hydrogen-terminated silicon (111) with one hydrogen atom on every surface atom, band of the antisymmetric C-H stretch of CH3 bonded to C (6 modes per cell) at the reacting site after the step Si-H* + Hf(NEtMe)4 → Si-Hf(NEtMe)3* + HNEtMe, 1.2 nm² surface cell | rev-vdW-DF2 (remark: the product may have lower forms) | harmonic wavenumber (intensity-weighted mean): 3006 cm-1